{"compound": "monoclinic (P21/c) ZrO2 with La on 3.12% of the cation sites, Sc on 3.12% of the cation sites and compensating vacancies on 1.56% of the O sites", "system": "stress-free, one quasi-random Zr30LaScO63 cell", "method": "r2SCAN+rVV10", "remark": "not checked against measurements", "energy relative to the polar Pca21 phase [meV per formula unit]": -21.1}
{"compound": "cation-anion co-doped ZrO2 (La on 3.12% of metal sites, H on 1.56% of anion sites) in the antipolar orthorhombic Pbca phase", "system": "relaxed lattice parameters and positions (zero stress), one Zr31LaO63H SQS, no configurational averaging", "method": "r2SCAN", "remark": "not checked against measurements", "energy relative to the polar Pca21 phase [meV per formula unit]": -7.0}